Σ5 (310)[001] symmetric tilt grain-boundary diffusion of interstitial B in CsCl-type RhAl was studied in RPBE (remark: not checked against measurements), where its migration energy barrier in the [001] direction equals 0.87 eV, its migration energy barrier in the [1-30] direction equals 2.96 eV, its lowest-direction migration energy relative to bulk equals 0.28 eV and its migration barrier in the easiest direction minus the bulk's, plus the segregation energy equals -3.72 eV.
P migration by the interstitial mechanism in cubic BAs (F-43m) (path: the lowest for long-range travel, charge +1) was studied in PBEsol (remark: not checked against measurements), where its migration barrier equals 1.09 eV.
diffusion of the interstitial C along the coincidence interface of RuAl(110) with Ti(0001) (matched at 10:18 surface cells, rotated by 5.3°, Ti strained by -2.2% and -4.2%) was studied in PBEsol (remark: the same calculation in r2SCAN missed its lab check; an idealized interface; the defect probably lies lower away from the interface), where its migration energy barrier in the [001] direction equals 1.27 eV, its migration energy barrier in the [1-10] direction equals 1.27 eV, its lowest-direction migration energy relative to bulk equals -0.45 eV and its migration barrier in the easiest direction minus the bulk's, plus the segregation energy equals -2.10 eV.
Within RPBE on r2SCAN geometries, migration of the molybdenum interstitial in hexagonal AlTa2C (P6_3/mmc, hexagonal) (remark: not checked against measurements) is found to have an E_m in the (001) plane of 0.97 eV, an upper-bound activation energy for migration in three dimensions of 8.06 eV and a transition-state solution energy of Mo, highest saddle, vs. elemental bulk Mo of 3.64 eV.
Within RPBE on r2SCAN geometries, vacancy-assisted lanthanum migration in cubic platinum dialuminide (Fm-3m, cubic) (on Al's site, paired with a vacancy of Al) (remark: not checked against measurements; activation energies built on it missed their lab check) is found to have a 3D migration barrier of 1.30 eV.
Within optB86b-vdW on r2SCAN geometries, migration of the antimony interstitial in orthorhombic dimolybdenum carbide (Pbcn, orthorhombic) (axes a < c < b) (remark: not checked against measurements) is found to have a diffusion barrier along [001] of 0.88 eV, a 3D migration barrier of 2.24 eV and a transition-state solution energy of Sb, highest saddle, vs. elemental bulk Sb of 8.12 eV.
Within RPBE on r2SCAN geometries, vacancy-assisted osmium migration in hexagonal rhenium (P6_3/mmc, hexagonal) (on Re's site, paired with a vacancy of Re) (remark: not checked against measurements) is found to have a 3D migration barrier of 2.11 eV, a maximum saddle-point energy of the dopant-moving jumps, with the lowest dopant–vacancy pair as zero of 2.11 eV and a solute–vacancy binding enthalpy at 0 K (positive when the pair is bound) of 0.02 eV.
Within optB86b-vdW on r2SCAN geometries, migration of the antimony interstitial in hexagonal niobium disilicide (P6_222, hexagonal) (remark: not checked against measurements) is found to have a diffusion barrier along [001] of 2.32 eV, a 3D migration barrier of 2.70 eV and a transition-state solution energy of Sb, highest saddle, vs. elemental bulk Sb of 6.72 eV.
Within PBEsol, (131) twin-boundary diffusion of interstitial C in C54 TiSi2 (with a the shortest axis and c the longest) (remark: not checked against measurements) is found to have a migration energy barrier in the [10-1] direction of 2.10 eV, a migration barrier in the plane, perpendicular to [10-1] of 2.32 eV, a lowest-direction migration energy relative to bulk of 1.16 eV and a migration barrier in the easiest direction minus the bulk's, plus the segregation energy of -0.06 eV.
Migration of the osmium interstitial in trigonal ditantalum nitride (P-31m, trigonal) was studied in PBEsol on r2SCAN geometries (remark: not checked against measurements), where its E_m in the (001) plane equals 2.12 eV, its 3D migration barrier equals 2.97 eV and its transition-state solution energy of Os, highest saddle, vs. elemental bulk Os equals 8.53 eV.
Ru migration by the interstitial mechanism in Mo3Si (Pm-3n) was studied in PBEsol on r2SCAN geometries (remark: not checked against measurements), where its 3D migration barrier equals 1.57 eV and its transition-state solution energy of Ru, highest saddle, vs. elemental bulk Ru equals 7.58 eV.
Within optB86b-vdW on r2SCAN geometries, vacancy-assisted potassium migration in hexagonal niobium diboride (P6/mmm, hexagonal) (on Nb's site, paired with a vacancy of Nb) (remark: not checked against measurements; activation energies built on it missed their lab check) is found to have an E_m in the (001) plane of 6.12 eV, an upper-bound activation energy for migration in three dimensions of 8.74 eV and a maximum saddle-point energy of the dopant-moving jumps, with the lowest dopant–vacancy pair as zero of 3.17 eV.
Migration of the niobium interstitial in orthorhombic dinickel silicide (Pnma, orthorhombic) (axes b < a < c) was studied in PBEsol on r2SCAN geometries (remark: not checked against measurements; the whole cell distorts, so it may depend on the cell's size), where its diffusion barrier along [010] equals 1.61 eV, its 3D migration barrier equals 2.26 eV and its transition-state solution energy of Nb, highest saddle, vs. elemental bulk Nb equals 5.49 eV.
Co migration by the interstitial mechanism in ZrSi2 (Cmcm) (axes c < a < b) was studied in r2SCAN (remark: not checked against measurements), where its diffusion barrier along [001] equals 3.78 eV, its in-plane (010) migration barrier, upper bound equals 3.81 eV, its upper-bound activation energy for migration in three dimensions equals 4.99 eV and its transition-state solution energy of Co, highest saddle, vs. elemental bulk Co equals 2.52 eV.
Within optB86b-vdW on r2SCAN geometries, vacancy-assisted potassium migration in cubic iridium (Fm-3m, cubic) (on Ir's site, paired with a vacancy of Ir) (remark: not checked against measurements) is found to have a 3D migration barrier of 2.46 eV, a maximum saddle-point energy of the dopant-moving jumps, with the lowest dopant–vacancy pair as zero of 0.17 eV and a solute–vacancy binding enthalpy at 0 K (positive when the pair is bound) of 0.68 eV.
Within r2SCAN, diffusion of the interstitial B along the coincidence interface of Al3Sc(111) with Ta-terminated WC-type TaN(0001) (matched at 1:4 surface cells, rotated by 0°, TaN strained by -1.6% and -1.6%) (remark: this method missed its lab check; an idealized interface) is found to have a migration energy barrier in the [10-1] direction of 1.94 eV, a migration energy barrier in the [-12-1] direction of 1.94 eV, a lowest-direction migration energy relative to bulk of 0.21 eV and a migration barrier in the easiest direction minus the bulk's, plus the segregation energy of -0.72 eV.
Within r2SCAN, migration of the arsenic interstitial in hafnon (hafnium silicate) (path: the lowest for long-range travel, charge +3) (remark: not checked against measurements) is found to have a migration barrier of 1.48 eV.
Migration of the vanadium interstitial in C-type yttrium oxide (path: the lowest for long-range travel, charge +2) was studied in HSE06 (remark: not checked against measurements), where its migration barrier equals 2.42 eV and its migration volume (positive if pressure raises the barrier) equals 4.8 Å³.
Within RPBE on r2SCAN geometries, Be migration by the interstitial mechanism in MoP (P-6m2) (remark: not checked against measurements) is found to have a diffusion barrier along [001] of 1.86 eV, an upper-bound activation energy for migration in three dimensions of 3.27 eV and a transition-state solution energy of Be, highest saddle, vs. elemental bulk Be of 3.10 eV.
Vacancy-assisted iridium migration in trigonal diniobium nitride (P-31m, trigonal) (on Nb's site, paired with a vacancy of Nb) was studied in RPBE on r2SCAN geometries (remark: not checked against measurements; activation energies built on it missed their lab check), where its E_m in the (001) plane equals 2.77 eV, its upper-bound activation energy for migration in three dimensions equals 2.89 eV and its maximum saddle-point energy of the dopant-moving jumps, with the lowest dopant–vacancy pair as zero equals 2.05 eV.
Within r2SCAN, vacancy-assisted titanium migration in tetragonal iridium oxide (P4_2/mnm, tetragonal) (on Ir's site, paired with a vacancy of Ir) (remark: not checked against measurements; a lower path may be missing; activation energies built on it missed their lab check) is found to have a diffusion barrier along [001] of 5.01 eV, an upper-bound activation energy for migration in three dimensions of 5.08 eV and a maximum saddle-point energy of the dopant-moving jumps, with the lowest dopant–vacancy pair as zero of 2.60 eV.
Within r2SCAN, diffusion of the pair of substitutional S and a vacancy on Si sites in bulk CoSi2 (remark: this method missed its lab check) is found to have a migration energy of 2.08 eV.
Migration of the niobium interstitial in cubic trinickel silicide (Pm-3m, cubic) was studied in RPBE on r2SCAN geometries (remark: not checked against measurements; a lower, disordered structure isn't counted), where its 3D migration barrier equals 1.73 eV and its transition-state solution energy of Nb, highest saddle, vs. elemental bulk Nb equals 5.29 eV.
Migration of the boron interstitial in B3 aluminum arsenide (path: the lowest for long-range travel, charge -1) was studied in r2SCAN (remark: not checked against measurements), where its migration barrier equals 0.44 eV.
Within r2SCAN, Au migration by the interstitial mechanism in Si2N2O (Cmc21) (path: the lowest for long-range travel along one line, charge -1) (remark: not checked against measurements) is found to have a migration barrier of 0.59 eV.
Migration of the phosphorus interstitial in zinc-blende boron nitride (path: the lowest for long-range travel, charge +1) was studied in r2SCAN (remark: a doubtful electronic state; not checked against measurements), where its migration barrier equals 3.88 eV.
Migration of the molybdenum interstitial in tetragonal Ta4N5 (I4/m, tetragonal) was studied in r2SCAN (remark: not checked against measurements), where its 3D migration barrier equals 4.83 eV and its transition-state solution energy of Mo, highest saddle, vs. elemental bulk Mo equals 6.87 eV.
Within r2SCAN, diffusion of the O self-interstitial along the Σ13 (510)[001] symmetric tilt grain boundary in rock-salt MgO (charge 0) (remark: this method missed its lab check; not relaxed in its magnetic state; a lower path may exist) is found to have a migration energy barrier in the [001] direction of 1.50 eV, a lowest-direction migration energy relative to bulk of 0.32 eV and a migration barrier in the easiest direction minus the bulk's, plus the segregation energy of -1.91 eV.
Platinum-vacancy-assisted migration of platinum-site nickel in face-centered cubic platinum (path: the lowest for long-range travel) was studied in PBEsol, where its migration barrier equals 1.25 eV.
Within PBEsol on r2SCAN geometries, migration of the germanium interstitial in hexagonal molybdenum monocarbide (P-6m2, hexagonal) (remark: not checked against measurements) is found to have an E_m in the (001) plane of 1.73 eV, an upper-bound activation energy for migration in three dimensions of 5.04 eV, a transition-state solution energy of Ge, highest saddle, vs. elemental bulk Ge of 8.46 eV, an energy of the true interstitial relative to the lowest-energy configuration, in which it occupies a host site of 1.01 eV and an E_m for the direct interstitial mechanism, solute never residing on a host site of 3.99 eV.
Within PBEsol on r2SCAN geometries, Ir migration by the interstitial mechanism in HfB2 (P6/mmm) (remark: not checked against measurements) is found to have an E_m in the (001) plane of 3.88 eV, an upper-bound activation energy for migration in three dimensions of 4.49 eV, an energy of the true interstitial relative to the lowest-energy configuration, in which it occupies a host site of 3.57 eV and an E_m for the direct interstitial mechanism, solute never residing on a host site of 0.32 eV.
Within RPBE on r2SCAN geometries, vacancy-assisted magnesium migration in cubic niobium carbide (Fm-3m, cubic) (on Nb's site, paired with a vacancy of Nb) (remark: not checked against measurements; the ideal crystal is unstable in this method; activation energies built on it missed their lab check) is found to have a 3D migration barrier of 4.83 eV and a maximum saddle-point energy of the dopant-moving jumps, with the lowest dopant–vacancy pair as zero of 2.63 eV.